film of FeP2(101) on tetragonal BaTiO3(100) | r²SCAN+rVV10 with HSE06 band edges | barrier height for holes going from the film to the substrate 1.98 eV | barrier height for electrons going from the substrate to the film 0.311 eV
P-4m2 Si3Ge(110) [diamond structure (100)] on P42/nmc HfO2(001) | r²SCAN+rVV10 with HSE06 band edges | barrier height for holes going from the film to the substrate 4.22 eV | barrier height for electrons going from the substrate to the film -1.26 eV